| Compound | Space group | Theory | Result |
|---|---|---|---|
| O₄Rb₄Rh | #87 | r²SCAN+SOC | rhodium orbital moment m_orb for S ∥ c 0.002 Bohr magnetons; oxygen orbital moment m_orb for S ∥ c 0.010 Bohr magnetons; orbital moment μL of Rh for spins parallel to [−0.40 1 0] 0.096 Bohr magnetons; orbital moment μL of O for spins parallel to [−0.40 1 0] 0.000 Bohr magnetons |
| Cu₃FePd₄ | #123 | r²SCAN+SOC | iron orbital moment m_orb for S ∥ c 0.059 Bohr magnetons; palladium orbital moment m_orb for S ∥ c 0.019 Bohr magnetons; orbital magnetic moment of iron with spins along the a axis 0.053 Bohr magnetons; orbital magnetic moment of palladium with spins along the a axis 0.018 Bohr magnetons |
| As₂CuGdMg | #156 | r²SCAN+SOC | orbital magnetic moment of gadolinium with spins along the a axis 0.021 Bohr magnetons; orbital moment μL of Gd for spins parallel to [0.03 0.06 1] 0.020 Bohr magnetons |
| FeGa₈Lu₂ | #123 | r²SCAN+SOC | iron orbital moment m_orb for S ∥ c 0.055 Bohr magnetons |
| MoSe₁₀Ta₃V | #160 | r²SCAN+SOC | m_orb(V) for M ∥ b 0.001 Bohr magnetons |
| Mg₂MnPd₅ | #55 | r²SCAN+SOC | orbital magnetic moment of manganese with spins along the a axis 0.017 Bohr magnetons; manganese orbital moment m_orb for S ∥ c 0.016 Bohr magnetons |
| CuPdPt₄ | #123 | r²SCAN+SOC | palladium orbital moment m_orb for S ∥ c 0.009 Bohr magnetons; orbital magnetic moment of palladium with spins along the a axis -0.015 Bohr magnetons |
| Cr2AlC MAX phase | P63/mmc | r²SCAN+SOC | chromium orbital moment m_orb for S ∥ c -0.002 Bohr magnetons; m_orb(Cr) for M ∥ [120] 0.003 Bohr magnetons |
| CSnV₂ | #166 | r²SCAN+SOC | tin orbital moment m_orb for S ∥ c -0.002 Bohr magnetons; m_orb(Sn) for M ∥ [110] -0.003 Bohr magnetons |
| Fe2IrPt6 | Fmmm | r²SCAN+SOC | iron orbital moment m_orb for S ∥ c 0.066 Bohr magnetons; m_orb(Fe) for M ∥ b 0.088 Bohr magnetons |
| Co₇IrMnZr₃ | #160 | r²SCAN+SOC | manganese orbital moment m_orb for S ∥ c 0.029 Bohr magnetons; iridium orbital moment m_orb for S ∥ c 0.082 Bohr magnetons; orbital magnetic moment of manganese with spins along the a axis 0.023 Bohr magnetons; orbital magnetic moment of iridium with spins along the a axis 0.048 Bohr magnetons |
| VRh2Pt3 | Fddd | r²SCAN+SOC | orbital magnetic moment of rhodium with spins along the a axis 0.019 Bohr magnetons; m_orb(V) for M ∥ b 0.039 Bohr magnetons; m_orb(Rh) for M ∥ b 0.004 Bohr magnetons |
| Mn₂Se₂Te | #71 | r²SCAN+SOC | orbital magnetic moment of manganese with spins along the a axis 0.027 Bohr magnetons; orbital magnetic moment of tellurium with spins along the a axis 0.093 Bohr magnetons; orbital magnetic moment of selenium with spins along the a axis 0.018 Bohr magnetons; manganese orbital moment m_orb for S ∥ c 0.026 Bohr magnetons; tellurium orbital moment m_orb for S ∥ c 0.077 Bohr magnetons; selenium orbital moment m_orb for S ∥ c 0.021 Bohr magnetons |
| MgScVO4 | C2/m | r²SCAN+SOC | m_orb(V) for M ∥ b -0.036 Bohr magnetons; orbital moment μL of V for spins parallel to [1 0 −0.56] -0.033 Bohr magnetons |
| Ti2CoIr2CuGa2 | P-4m2 | r²SCAN+SOC | cobalt orbital moment m_orb for S ∥ c 0.036 Bohr magnetons; orbital magnetic moment of cobalt with spins along the a axis 0.036 Bohr magnetons |
| CoIr2Pd | R-3m | r²SCAN+SOC | iridium orbital moment m_orb for S ∥ c 0.022 Bohr magnetons; orbital magnetic moment of cobalt with spins along the a axis 0.064 Bohr magnetons; orbital magnetic moment of iridium with spins along the a axis 0.065 Bohr magnetons |
| Ni₁₄RhV | #38 | r²SCAN+SOC | m_orb(Rh) for M ∥ b 0.027 Bohr magnetons; rhodium orbital moment m_orb for S ∥ c 0.025 Bohr magnetons |
| Mg3MnAu4 | P4/mmm | r²SCAN+SOC | manganese orbital moment m_orb for S ∥ c -0.009 Bohr magnetons; orbital magnetic moment of manganese with spins along the a axis -0.019 Bohr magnetons |
| Cr₆MoV₅ | #65 | r²SCAN+SOC | molybdenum orbital moment m_orb for S ∥ c -0.009 Bohr magnetons; orbital magnetic moment of molybdenum with spins along the a axis -0.009 Bohr magnetons |
| Ca₂NbO₆V | #2 | r²SCAN+SOC | orbital moment μL of V for spins parallel to [−0.73 1 0.05] -0.042 Bohr magnetons; orbital moment μL of V for spins parallel to [1 0.77 −0.05] -0.041 Bohr magnetons |
| AlCoMnV | #99 | r²SCAN+SOC | manganese orbital moment m_orb for S ∥ c 0.011 Bohr magnetons; cobalt orbital moment m_orb for S ∥ c 0.026 Bohr magnetons; orbital magnetic moment of manganese with spins along the a axis 0.017 Bohr magnetons; orbital magnetic moment of cobalt with spins along the a axis 0.021 Bohr magnetons |
| CoMn₃Ta₄ | #47 | r²SCAN+SOC | cobalt orbital moment m_orb for S ∥ c 0.090 Bohr magnetons |
| Fe5As | Cmmm | r²SCAN+SOC | orbital magnetic moment of arsenic with spins along the a axis 0.002 Bohr magnetons |
| AlKMnO₄ | #10 | r²SCAN+SOC | orbital moment μL of Mn for spins parallel to [0.32 0 1] -0.014 Bohr magnetons; m_orb(Mn) for M ∥ b -0.010 Bohr magnetons |
| Cd₄MnSe₅ | #82 | r²SCAN+SOC | manganese orbital moment m_orb for S ∥ c 0.011 Bohr magnetons; orbital magnetic moment of manganese with spins along the a axis 0.011 Bohr magnetons |
| Ta2CoAs | P21/m | r²SCAN+SOC | orbital moment μL of Co for spins parallel to [−0.09 0 1] 0.057 Bohr magnetons |
| CoMnSi₂Zr | #119 | r²SCAN+SOC | zirconium orbital moment m_orb for S ∥ c 0.001 Bohr magnetons; manganese orbital moment m_orb for S ∥ c 0.023 Bohr magnetons; orbital magnetic moment of zirconium with spins along the a axis 0.004 Bohr magnetons; orbital magnetic moment of manganese with spins along the a axis 0.025 Bohr magnetons |
| Ir₂Ni₃Pt₂ | #12 | r²SCAN+SOC | orbital moment μL of Ir for spins parallel to [0.20 0 1] 0.053 Bohr magnetons; orbital moment μL of Pt for spins parallel to [0.20 0 1] 0.072 Bohr magnetons; m_orb(Ir) for M ∥ b 0.070 Bohr magnetons; m_orb(Pt) for M ∥ b 0.081 Bohr magnetons |
| Fe₂NiPd₆ | #69 | r²SCAN+SOC | orbital magnetic moment of iron with spins along the a axis 0.054 Bohr magnetons; iron orbital moment m_orb for S ∥ c 0.053 Bohr magnetons |
| CCoCrGa | #164 | r²SCAN+SOC | orbital moment μL of Cr for spins parallel to [0.50 1 −0.34] -0.007 Bohr magnetons; orbital moment μL of Co for spins parallel to [0.50 1 −0.34] 0.004 Bohr magnetons; orbital moment μL of Cr for spins parallel to [0.50 1 0.12] 0.006 Bohr magnetons; orbital moment μL of Co for spins parallel to [0.50 1 0.12] 0.005 Bohr magnetons |
| Fe₆HfP₄ | #187 | r²SCAN+SOC | hafnium orbital moment m_orb for S ∥ c -0.014 Bohr magnetons; orbital magnetic moment of hafnium with spins along the a axis -0.009 Bohr magnetons |
| FeIr₆Zn | #123 | r²SCAN+SOC | iron orbital moment m_orb for S ∥ c 0.086 Bohr magnetons; orbital magnetic moment of iron with spins along the a axis 0.067 Bohr magnetons |